DFT results

Task: estimate the VASP (PBEsol) result for germanium containing 10^20.07 gallium atoms per cm³ and grown at 800 °C (remark: an upper limit).
Answer: log10 of the compensating charge concentration in cm⁻³ 12

Q: What does VASP (PBEsol with hybrid band edges) give for a doped diamond (C) sample (dopant B, dopant density 10^19/cm³, growth temp. 1700 °C) (remark: an upper limit)?
A: The log10 of the compensating charge concentration in cm⁻³ is 12.

Q: What does HSE (33% exact exchange) defect energies with PBEsol corrections in mass action give for GaAs, doped with 10^17.4 cm⁻³ Zn, grown at 700 °C with anion share 0.38 and 10^−1 bar of hydrogen, annealed at 400 °C (remark: an upper limit)?
A: The log10 of the compensating charge concentration in cm⁻³ is 12.

Task: estimate the DFT code (r2SCAN) result for WS2, doped with 10^20.6 cm⁻³ Nb, grown at 675 °C with anion share 0.1 (remark: an upper limit).
Answer: log10 of the compensating charge concentration in cm⁻³ 12

Task: estimate the VASP (PBEsol with hybrid band edges) result for CuAlO2, doped with 10^20.5 cm⁻³ Mg, grown at 350 °C with anion share 0.5 and copper share 1.
Answer: log10 of the compensating charge concentration in cm⁻³ 12.61

Q: What does our DFT code (r2SCAN) give for SnS grown at 400 °C (anion share 1) with Na at a doping level of 10^18.8 cm⁻³ (remark: an upper limit)?
A: The log10 of the compensating charge concentration in cm⁻³ is 12.

Q: What does HSE06 defect energies with mass action give for WSe₂ doped to 10^20 cm⁻³ with niobium, grown at 675 °C in 10^−0.5 bar of hydrogen with the anion chemical potential a fraction 0.6 of the way from the anion-poor to the anion-rich limit, and subsequently annealed at 650 °C (remark: an upper limit)?
A: The log10 of the compensating charge concentration in cm⁻³ is 12.